{"formula": "Zr substituting for Al at the (112)[1-10] symmetric tilt grain boundary in θ-CuAl2", "case": "one solute atom per 0.83 nm²", "xc": "RPBE", "remark": "not checked against measurements", "segregation energy at the most stable site, relative to a substitutional site in bulk CuAl2 (negative = favorable segregation) [eV]": -0.30}
{"formula": "θ-CuAl2(001) (Al-terminated)/WC-type TaN(0001) (N-terminated) CSL interface with Ru in place of Cu", "case": "one solute atom per 1.08 nm², matched at 3:15 surface cells, rotated by 15°, TaN strained by 0.1% and -3.7%", "xc": "r2SCAN meta-GGA", "remark": "not checked against measurements; an idealized interface, with no sites tried inside the TaN", "segregation energy at the most stable site, relative to a substitutional site in bulk CuAl2 (negative = favorable segregation) [eV]": -0.35}